orthorhombic Ni2S (Cmcm), on the lattice of Ni2Se
functional: PBEsol+DMFT
largest lasting moment of a d shell in the paramagnet: 0.157 μB
largest instantaneous moment of a d shell: 1.046 μB
mass enhancement of the quasiparticles: 1.556

monoclinic VCl2 (vanadium(II) chloride) (C2/m), +4.5% shear strain between [010] and [001]
functional: PBEsol+DMFT
largest lasting moment of a d shell in the paramagnet: 2.964 μB
largest instantaneous moment of a d shell: 3.044 μB

rhombohedral SnNiPtLa (R3m)
functional: PBEsol+DMFT
largest lasting moment of a d shell in the paramagnet: 0.094 μB
largest instantaneous moment of a d shell: 0.971 μB
mass enhancement of the quasiparticles: 1.189

half-Heusler IrNbGe
functional: PBEsol+DMFT
largest lasting moment of a d shell in the paramagnet: 0.026 μB
largest instantaneous moment of a d shell: 1.680 μB

orthorhombic W3VCN3 (Amm2), on the lattice of NbW3CN3
functional: PBEsol+DMFT
largest lasting moment of a d shell in the paramagnet: 0.172 μB
largest instantaneous moment of a d shell: 1.741 μB
mass enhancement of the quasiparticles: 1.101

tetragonal NiCoMn2 (I-4m2)
functional: PBEsol+DMFT
largest lasting moment of a d shell in the paramagnet: 2.140 μB
largest instantaneous moment of a d shell: 2.798 μB

NiAsTe (Pmn21), on the lattice of NiAsSe
functional: PBEsol+DMFT
largest lasting moment of a d shell in the paramagnet: 0.062 μB
largest instantaneous moment of a d shell: 0.995 μB
mass enhancement of the quasiparticles: 1.124

cubic CoMn2Ge (F-43m), +0.75% uniaxial strain along [001]
functional: PBEsol+DMFT
largest lasting moment of a d shell in the paramagnet: 3.323 μB
largest instantaneous moment of a d shell: 3.526 μB

L10 PtV
functional: PBEsol+DMFT
largest lasting moment of a d shell in the paramagnet: 0.343 μB
largest instantaneous moment of a d shell: 1.944 μB
mass enhancement of the quasiparticles: 1.395

orthorhombic FeO (iron(II) oxide) (Cmcm)
functional: PBEsol+DMFT
largest lasting moment of a d shell in the paramagnet: 3.821 μB
largest instantaneous moment of a d shell: 3.845 μB

tetragonal Mo2Ta3 (I4/mmm)
functional: PBEsol+DMFT
largest lasting moment of a d shell in the paramagnet: 0.067 μB
largest instantaneous moment of a d shell: 1.718 μB
mass enhancement of the quasiparticles: 1.052

cubic CoVGe (F-43m)
functional: PBEsol+DMFT
largest lasting moment of a d shell in the paramagnet: 0.000 μB
largest instantaneous moment of a d shell: 1.841 μB